First-principles data

Task: estimate the DFT (r2SCAN) result for Hg4MgTe5 (I-4m2).
Answer: ΔEf -0.37 eV per atom